Simulation summary

Q: What does r²SCAN-D4//ωB97X-D3(BJ) give for gaseous MoCl(NCMe)2⁺ (quintet, rearranged, cation of: bis(acetonitrile)chloromolybdenum)?
A: The Eel(S = 1) − Eel(S = 2) is 0.24 eV.